We ran DFT (PBEsol) on a neutral Ga vacancy (V_Ga) in MgLaGa2Al (I-4m2) (25-atom supercell, elemental reference states) and found that its defect formation energy is 1.0 eV.
When a neutral Br vacancy in CsScCdBr6 (P312) (27-atom cell, from the pure elements) is calculated with hybrid DFT (HSE06), the defect formation energy is 3.3 eV.
When a neutral N interstitial in HfPd9Bi2 (P4/mmm) (24-atom cell, from the pure elements) is calculated with DFT (PBEsol), the defect formation energy is 1.3 eV.
When a neutral Cu-on-Ga antisite in LaCu2Ga3 (P6/mmm) (36-atom cell, from the pure elements) is calculated with hybrid DFT (HSE06) (remark: doubtful: it includes the strain energy of another functional's geometry), the defect formation energy is 0.2 eV.
When a neutral N vacancy (V_N) (next to 3 Hf and 3 In) in Sc2InHf2N5 (C2/m) (30-atom supercell, elemental reference states) is calculated with MACE-MPA-0 (machine-learned potential), the defect formation energy is 1.4 eV.
We ran rVV10 on a neutral S vacancy (V_S) (site 6 of 8) in ZrNb2MoS8 (P3m1) (36-atom supercell, elemental reference states) and found that its defect formation energy is 3.1 eV.
We ran DFT (r2SCAN) on a neutral Nb vacancy (V_Nb) in Nb2Mo3 (R-3m) (supercell of 35 atoms, under niobium-rich conditions) and found that its defect formation energy is 4.3 eV.
When a neutral N vacancy (V_N) in Mg4In2N (I41/amd) (28-atom supercell, elemental reference states) is calculated with DFT (PBEsol), the defect formation energy is 2.1 eV.
When a neutral interstitial O atom (O_i) in LiCaGaF6 (P312) (27-atom supercell, elemental reference states) is calculated with hybrid DFT (HSE06), the defect formation energy is 2.9 eV.
We ran DFT (PBEsol) on a neutral interstitial H atom (H_i) in CoPd2Ni2 (I4/mmm) (25-atom supercell, elemental reference states) and found that its defect formation energy is -0.2 eV.
When a neutral Ir vacancy (V_Ir) (site 2 of 3) in Sc6Ir5Pt (Cmmm) (36-atom supercell, elemental reference states) is calculated with PET-MAD-S 1.6 (machine-learned potential), the defect formation energy is 2.2 eV.
When a neutral Pt vacancy (V_Pt) in Sn3PtS4Se4 (P3m1) (48-atom supercell, elemental reference states) is calculated with rVV10, the defect formation energy is 4.1 eV.
When a neutral Te vacancy (V_Te) (6-fold site) in Pd2Te3 (R-3m) (supercell of 35 atoms, under palladium-rich conditions) is calculated with PET-OMAD-S (machine-learned potential), the defect formation energy is 1.4 eV.
We ran DFT (PBEsol) on a neutral Al vacancy (V_Al) (site 3 of 3) in Nb2MoAl3N6 (P3m1) (48-atom supercell, elemental reference states) and found that its defect formation energy is 5.9 eV.
We ran r2SCAN-L on a neutral Pt antisite on the Pd site (Pt_Pd) in MnPt4PdAs (P4/mmm) (28-atom supercell, elemental reference states) (remark: doubtful: it includes the strain energy of another functional's geometry) and found that its defect formation energy is 0.0 eV.
We ran hybrid DFT (HSE06) on a neutral Ag antisite on the Mg site (Ag_Mg) in Mg2Sc2Ag3Zn (P-4m2) (32-atom supercell, elemental reference states) (remark: doubtful: it includes the strain energy of another functional's geometry) and found that its defect formation energy is 0.5 eV.